- Sn3Cu2 [P63/mmc], (0001)-oriented surface, 12.6-Å-thick slab: HSE06 hybrid DFT calculated energy gap 0.00 eV